{"compound": "clean NiSi(010) (Pnma setting, b the shortest axis)", "system": "full inhibitor layer of aniline (bound by aniline → C6H6N* + H*), surface cell area 1.13 nm², 2.7 molecules nm⁻²", "method": "optB88-vdW//r²SCAN+rVV10", "remark": "r2SCAN+rVV10 missed its lab check on layers' densities and losses; the slab has a lower form", "average ΔE of reaction per molecule [eV]": -1.55, "reaction energy for reinstating the most weakly bound molecule in the layer [eV]": -1.21}
{"compound": "dissociation step *Al(CH3)3F → *Al(CH3)2F + *CH3 on the (111) facet of Rh", "method": "harmonic transition-state theory on r²SCAN+rVV10//rev-vdW-DF2", "remark": "the same calculation in rev-vdW-DF2 missed its lab check on barriers; a bond is so stretched that an adsorbate may be little more than its pieces; a pose with a barely broken bond is lower; the path may not begin at the reactant's pose; DFT didn't follow the whole path; the slab's lower magnetic state isn't used", "log10 of the forward rate constant in s⁻¹ at 200 °C": 11.6, "log10 of the forward rate constant in s⁻¹ at 300 °C": 11.6, "log10 of the forward rate constant in s⁻¹ at 400 °C": 11.5}
{"compound": "gaseous MoBr2(CO)4", "system": "name: dibromotetracarbonylmolybdenum", "method": "binary-encounter-Bethe (BEB) theory on Hartree-Fock orbitals with an ωB97M-V threshold", "remark": "not checked against measurements; Hartree-Fock's electronic state may differ from DFT's", "rate coefficient for ionization by electron impact (Maxwell–Boltzmann distribution, k_BT_e = 2 eV) [m³/s]": 6.3e-16, "rate coefficient for ionization by electron impact (Maxwell–Boltzmann distribution, k_BT_e = 3 eV) [m³/s]": 4.8e-15, "rate coefficient for ionization by electron impact (Maxwell–Boltzmann distribution, k_BT_e = 5 eV) [m³/s]": 2.9e-14, "rate coefficient for ionization by electron impact (Maxwell–Boltzmann distribution, k_BT_e = 10 eV) [m³/s]": 1.5e-13}
{"compound": "MoSi2", "space_group": "I4/mmm, tetragonal", "system": "unsupported 1.81-nm-thick nanosheet with (110) faces, made, 8 ML thick", "method": "RPBE on rescaled r²SCAN geometries", "remark": "not checked against measurements", "excess energy with respect to bulk at 0 K [eV/atom]": 0.190, "excess energy per unit nominal surface area at 0 K [J/m^2]": 2.02}